| crystal | space group | method | result | experiment |
|---|---|---|---|---|
| NiSiS | Pca21 | DFT (r2SCAN) | calculated density 4.71 g/cm3; energy relative to competing phases 176 meV/atom; atomisation energy per atom 4.56 eV/atom | - |
| La₂BCN | #107 | r2SCAN+rVV10 | calculated density 6.39 g/cm3; energy relative to competing phases 78 meV/atom; atomisation energy per atom 6.32 eV/atom; total DOS at the Fermi energy 0.36 per eV per atom | - |
| KPdPb | #11 | DFT (r2SCAN) | calculated density 6.33 g/cm3; energy relative to competing phases -35 meV/atom; atomisation energy per atom 2.93 eV/atom; total DOS at the Fermi energy 0.26 per eV per atom | - |
| HfPb₉ | #123 | r2SCAN+rVV10 | calculated density 11.68 g/cm3; energy relative to competing phases 68 meV/atom; atomisation energy per atom 3.42 eV/atom; total DOS at the Fermi energy 0.53 per eV per atom | - |
| PbBr₂Cl₂ | #12 | r2SCAN+rVV10 | calculated density 4.79 g/cm3; energy relative to competing phases 58 meV/atom; atomisation energy per atom 2.56 eV/atom | - |
| Pt₃Se₂I₂ | #160 | DFT (PBE) | calculated density 5.35 g/cm3; energy relative to competing phases 126 meV/atom; atomisation energy per atom 3.63 eV/atom | - |
| Ta₂O₃BrCl₃ | #8 | r2SCAN+D4 | calculated density 4.89 g/cm3; energy relative to competing phases 8 meV/atom | - |
| Ca₂TiSnO₆ | #14 | DFT (r2SCAN) | calculated density 4.84 g/cm3; energy relative to competing phases 9 meV/atom; atomisation energy per atom 5.88 eV/atom | - |
| 3R-MoS₂ | - | r2SCAN+D4 | calculated density 4.89 g/cm3; energy relative to competing phases -256 meV/atom | density = 5.0098 g/cm³ (3R, single crystal) |
| Sr₂AuTaO₆ | #87 | DFT (r2SCAN) | calculated density 7.88 g/cm3; energy relative to competing phases 127 meV/atom; atomisation energy per atom 5.66 eV/atom | - |
| 4H-GaSe | - | r2SCAN+rVV10 | calculated density 5.03 g/cm3; energy relative to competing phases -90 meV/atom; atomisation energy per atom 3.54 eV/atom | GaSe (hexagonal, layered): density = 5.03 g/cm³ |
| Ca₂MgPt₂ | #71 | DFT (r2SCAN) | calculated density 7.47 g/cm3; energy relative to competing phases -10 meV/atom; atomisation energy per atom 4.38 eV/atom; total DOS at the Fermi energy 0.41 per eV per atom | - |
| half-Heusler TaCoSb | - | DFT (r2SCAN) | calculated density 11.54 g/cm3; energy relative to competing phases 214 meV/atom; atomisation energy per atom 5.16 eV/atom; total DOS at the Fermi energy 0.95 per eV per atom | - |
| YbHg₂ | #191 | DFT (r2SCAN) | calculated density 13.08 g/cm3; energy relative to competing phases -9 meV/atom; atomisation energy per atom 1.50 eV/atom; total DOS at the Fermi energy 0.73 per eV per atom | - |
| CsRuPt₃P₂ | #129 | DFT (PBEsol) | calculated density 10.48 g/cm3; total DOS at the Fermi energy 0.36 per eV per atom | - |
| HgCd(SeCN)₄ | #82 | DFT (r2SCAN) | calculated density 3.79 g/cm3; energy relative to competing phases 392 meV/atom; atomisation energy per atom 4.13 eV/atom | - |
| K₂TeCl₄ | #123 | DFT (r2SCAN) | calculated density 2.56 g/cm3; energy relative to competing phases 60 meV/atom; atomisation energy per atom 2.83 eV/atom | - |
| Ca₂CdWO₆ | #146 | DFT (r2SCAN) | calculated density 5.98 g/cm3; energy relative to competing phases 32 meV/atom; atomisation energy per atom 5.64 eV/atom | - |
| YMgAl | P-62m | DFT-LDA | calculated density 3.46 g/cm3; total DOS at the Fermi energy 0.19 per eV per atom | - |
| NbWO₄ | #4 | DFT (r2SCAN) | calculated density 8.24 g/cm3; energy relative to competing phases 52 meV/atom; atomisation energy per atom 6.72 eV/atom | - |
| V₂BS | #194 | DFT (r2SCAN) | calculated density 5.22 g/cm3; energy relative to competing phases 284 meV/atom; atomisation energy per atom 5.46 eV/atom; total DOS at the Fermi energy 0.49 per eV per atom | - |
| TlAcTe₂ | #123 | r2SCAN+rVV10 | calculated density 8.26 g/cm3; atomisation energy per atom 4.01 eV/atom; total DOS at the Fermi energy 0.028 per eV per atom | - |
| NaCa₂AuBi₂ | #156 | DFT (r2SCAN) | calculated density 7.17 g/cm3; energy relative to competing phases 101 meV/atom; atomisation energy per atom 2.93 eV/atom; total DOS at the Fermi energy 0.02 per eV per atom | - |
| PdCuBe₃Al | #160 | DFT (r2SCAN) | calculated density 5.94 g/cm3; energy relative to competing phases 1 meV/atom; atomisation energy per atom 4.23 eV/atom; total DOS at the Fermi energy 0.15 per eV per atom | - |